Calculated properties

ordered MgS0.75Se0.125Te0.125 in Cm, No. 8 by SevenNet-l3i5+D3(BJ) (machine-learned potential) → ΔEf -1.36 eV atom⁻¹
Sc5YN6 in P2/m, No. 10, In substitutional on Sc (site 1 of 3), sublattice concentration 1/10 by r2SCANh → calculated largest Eg near the Fermi energy 1.298 eV, calculated energy gap between occupied and unoccupied states 1.298 eV
ordered Hf2.5Zr0.5Al0.5Ga0.5N in Cm, No. 8 by DFT-PBE (remark: doubtful: it includes the strain energy of another functional's geometry) → mixing enthalpy with respect to Cm Hf5ZrAl2N2 and Cm Hf5ZrGa2N2 -0.164 meV/atom
ordered Ge0.4Si0.6 in R3m, No. 160 by GFN1-xTB (tight binding) → calculated largest Eg near the Fermi energy 0.373 eV, calculated energy gap between occupied and unoccupied states 0.373 eV
AlIn4Ga3N8 in P-4 by MACE-MPA-0 (machine-learned potential) → elastic stiffness c44 90.82 GPa, maximum zone-centre vibrational frequency of the computational cell 679.5 cm⁻¹, mixing enthalpy with respect to P-4 In5Ga3N8 and P-4 Al5Ga3N8 13.45 meV/atom, Hill-averaged Poisson ratio 0.294, Vickers hardness (empirical model) 9.551 GPa, isotropic aggregate VP 5.921 km/s
ordered BiSbTe2.5Se0.5 in Cm, No. 8 by DFT-PBE → electron effective mass 0.12 mₑ
Ag3Ta(111) slab in Pm-3m, No. 221, 4.8-Å-thick slab by WC → density of states N(E) averaged over approximately EF ± 0.2 eV 1.343 states/eV per atom
ordered BaZr0.5Ti0.5O3 in Fm-3m, No. 225, Ta substitutional on Zr, sublattice concentration 1/4 by DFT (r2SCAN) (remark: doubtful) → substitutional energy 1.80 eV